At the HISS level, As substituting for Te (site 3 of 4) in MgZn6S3Te4 [Cm] (1 in 12) shows a calculated widest gap in the density of states around E_F of 1.995 eV and a maximum atom-resolved spin moment of 0.161 μB.
At the r2SCAN+rVV10+SOC level, Cu substituting for Pt in Ca3Pt6PdB2 [C2/m] (1 in 18) shows a N(E) within ~0.4 eV of E_F of 0.250 states/eV per atom.